With PBE+D3(BJ), we obtain for As₂Te in P4/nmm, no. 129 a formation enthalpy of 0.06 eV/atom. Calculations on CoZrSi₄ in Amm2, no. 38 with PBEsol yield a formation enthalpy of -0.42 eV/atom. With MACE-MPA-0 (machine-learned potential), we obtain for CrHfC in Pnma, no. 62 a formation enthalpy of -0.29 eV/atom. With r²SCAN, we obtain for TaVO5 in Pm (remark: doubtful: it includes the strain energy of another functional's geometry) a formation enthalpy of -2.68 eV/atom. Calculations on Sb₆S₂Se₃Te₄ in Cm, no. 8 with PBE+D3(BJ) yield a formation enthalpy of -0.21 eV/atom. With PBEsol, we obtain for Ga₃N₂Sb in P6₃mc, no. 186 a formation enthalpy of -0.25 eV/atom. With r²SCAN, we obtain for Zn₂CdMg₃Te₆ in P3m1, no. 156 a formation enthalpy of -0.79 eV/atom. With PBE, we obtain for LaBiAl2O6 in I-42m (remark: doubtful: it includes the strain energy of another functional's geometry) a formation enthalpy of -2.62 eV/atom. With PBE, we obtain for Ta₂SrLi₂Te₇ in I4/mmm, no. 139 (remark: doubtful: it includes the strain energy of another functional's geometry) a formation enthalpy of -0.41 eV/atom. With PBEsol, we obtain for TaTi₃Si₃Ge in Pm, no. 6 (remark: doubtful: it includes the strain energy of another functional's geometry) a formation enthalpy of -0.70 eV/atom. With PBEsol, we obtain for HfSnO4 in P21212 a formation enthalpy of -2.69 eV/atom. Calculations on Sc₂SeTe₂ in R3̄m, no. 166 with MACE-MPA-0 (machine-learned potential) (remark: doubtful: it includes the strain energy of another functional's geometry) yield a formation enthalpy of -1.33 eV/atom.